Computed values

tetragonal TaCo2Ni intermetallic (P4/mmm) by DFT-PBEsol -> lowest optical phonon frequency at Γ (imaginary shown as negative) 162.0 cm-1
orthorhombic Nb2NiSi2 (niobium nickel silicide) (Immm) by HISS -> N(E) within ~0.2 eV of E_F 0.163 states/eV per atom
orthorhombic Y2PdPtAu2Ag2 (C222) by DFT-PBEsol -> longitudinal wave velocity of the polycrystalline aggregate 3.925 km/s, polycrystalline shear wave velocity 1.917 km/s, Debye temperature Θ_D from the average sound velocity 244.0 K
tetragonal In2GaAl3P6 (indium gallium aluminum phosphide) (P-4m2) by AK13 -> average electron effective mass 0.39 m₀
hexagonal Ti2Al intermetallic (P63/mmc) by DFT (LDA) -> heat of formation -0.33 eV atom⁻¹
CdGa2SnAs4 (I-42m) by DFT (LDA) -> V/N 24.6 Å3/atom
orthorhombic ScTi2B4 (scandium titanium boride) (Immm) by PET-OMAD-S (machine-learned potential) -> heat of formation -0.86 eV atom⁻¹
cubic ordered Ga0.25Al0.75N (P-43m), (001)-plane biaxial strain: +0.75% by DFT-PBEsol (remark: without LO-TO splitting) -> ω_max(Γ) 700 cm-1
tetragonal ZnAgCu intermetallic (I4mm) by hybrid DFT (HSE06) -> heat of formation -0.03 eV atom⁻¹
monoclinic Cs2Mg2Au2SeS3 (Cm) by DFT (r2SCAN) -> average ε_∞ 4.418, direction-averaged n(0) 2.102
orthorhombic Mg2Sn4S5Se (Pmm2) by BEEF-vdW -> heat of formation -0.75 eV atom⁻¹
monoclinic InWN3 (indium tungsten nitride) (P21/m) by DFT (r2SCAN) (remark: doubtful: the cell may not be fully relaxed) -> average electron effective mass 0.86 m₀
rhombohedral Ca2NiPt3 intermetallic (R-3m) by PET-OMat-S (machine-learned potential) -> V/N 18.0 Å3/atom
Ta2W2Mo (C2/m) by PET-MAD-S 1.6 (machine-learned potential) -> V/N 16.6 Å3/atom
rhombohedral Ti3Mo3Au2 intermetallic (R32) by hybrid DFT (HSE06) (remark: doubtful: it includes the strain energy of another functional's geometry) -> heat of formation -0.14 eV atom⁻¹
B20 PtAl (P213) by r2SCAN-L -> N(E) within ~0.2 eV of E_F 0.221 states/eV per atom
rhombohedral RuPd intermetallic (R-3m) by DFT-PBEsol -> ab-plane ρ × λ 4.859 10⁻¹⁶ Ω m², ρ_0λ along c 4.409 10⁻¹⁶ Ω m²
rhombohedral ordered Sc0.5Al0.5N (R-3m), at 10 gigapascals by PBE0 -> computed smallest direct gap 4.625 eV
cubic Ti3Ni intermetallic (Pm-3n) by DFT-PBEsol -> heat of formation -0.22 eV atom⁻¹
2H delafossite copper aluminum oxide by DFT-PBEsol -> computed band gap 1.90 eV
Cr2InB2 (Cmmm) by DFT (r2SCAN) -> N(E) within ~0.4 eV of E_F 0.711 states/eV per atom, highest zone-center phonon frequency of the computed cell 900.2 cm-1
cubic As3BN4 (P-43m), using the In3BN4 cell parameters by LAK -> computed band gap 0.00 eV
monoclinic PbZn4Te2Se3 (Cm) by DFT (r2SCAN) -> lattice parameter a 21.47 Å, lattice parameter b 4.224 Å, c-axis lattice parameter 6.162 Å, ρ_calc 5.818 g/cc, mean nearest-neighbor separation 2.535 Å, lattice angle β of the conventional cell 101.1 deg
ZrTiGeS6 (P3m1) by DFT (LDA) (remark: doubtful: it includes the strain energy of another functional's geometry) -> heat of formation -1.15 eV atom⁻¹